{"compound": "cubic Y2O3", "method": "HSE06 hybrid DFT", "remark": "doubtful: it includes the strain energy of another functional's geometry", "heat of formation [eV atom⁻¹]": -3.74, "expt.": "formation enthalpy = -1905.3 kJ/mol (298 K)"}